formula; symmetry; case; functional; remark; net unpaired spin on all hafnium atoms combined [electrons]; net unpaired spin on all niobium atoms combined [electrons]; net unpaired spin on all oxygen atoms combined [electrons]; net unpaired spin on all strontium atoms combined [electrons]
monoclinic hafnia; P21/c; niobium-strontium pair (Nb(Hf)–Sr(Hf)), q = 0, S = 1/2, approximately C1 symmetry; DD-PBE0 on HSE06 geometries; this charge is never the stable one; -0.03; 0.00; 1.01; 0.02